DFT results

| compound | space group | system | method | remark | result |
|---|---|---|---|---|---|
| NbMoS₂Se₂ | Imm2 | N on the S site (N_S) (next to 3 Nb), 1 in 8 | vdW-DF | - | N(E) within ~0.4 eV of E_F 0.297 states/eV per atom |
| MgSiO3 post-perovskite | Cmcm | Cr substituting for Si, 8.33% Cr | r2SCAN meta-GGA | - | net magnetic moment of the simulation cell (spin only) 2 μB; largest on-site spin moment 1.826 μB |
| Rh2In9 | P21/c | - | r2SCAN meta-GGA | - | cell length a 7.009 Å; length of lattice vector b 7.061 Å; unit-cell parameter c 9.753 Å |
| La₆Ni₂In₂SbS₁₃ | P3 | - | B1WC | not the ground state | largest on-site spin moment 1.401 μB |
| Sr₂CdO₃ | P3̄m1 | (112̄0) face, 10.6 Å film | HSE06 hybrid DFT | - | E_vac − E_CBM 1.61 eV |
| TiWCu | P4/nmm | (100) surface, 6.3 Å film | vdW-DF | - | N(E) within ~0.2 eV of E_F 1.063 states/eV per atom |
| Rb₂NaRhBr₆ | P3̄m1 | neutral F interstitial defect (Fᵢ), 30-atom cell, from the pure elements | HSE06 hybrid DFT | doubtful: it includes the strain energy of another functional's geometry | E_f -0.32 eV |
| Hf₄TaSe₁₀ | P3̄m1 | - | MGGAC | - | N(E) within ~0.4 eV of E_F 0.194 states/eV per atom |
| Mg₂Hg₂SeTe₃ | Pm | - | HSE06 hybrid DFT | - | computed band-gap energy 1.40 eV |
| Sr₂AsCl | R3̄m | - | r2SCAN meta-GGA | - | cell length a 4.513 Å; unit-cell parameter c 21.29 Å |
| USb | Pm3̄m | (110) face, 15.6 Å film | DFT (PBEsol) | - | N(E) within ~0.2 eV of E_F 2.688 states/eV per atom; spin polarisation in the vicinity of the Fermi level 85.81 %; largest on-site spin moment 2.461 μB |
| Mg2PdBi | P4/mmm | (110) surface, 4.6 Å film | r2SCAN meta-GGA | - | computed band-gap energy 0.00 eV |
| CdMg₄ZnO₆ | Cm | - | DFT-LDA | - | m_e* 0.28 m0 |
| CaYPd4Al2 | P-6m2 | (11-20) surface, 6.5 Å film | mBEEF | - | electron work function 3.81 eV |
| MgNiSn₂ | Cmmm | (100) face, 11.5 Å film | GAM | - | electron work function 3.92 eV |
| Zr2CoS4 | Cm | (010) surface, 7.2 Å film | HSE06 hybrid DFT | - | largest on-site spin moment 1.872 μB |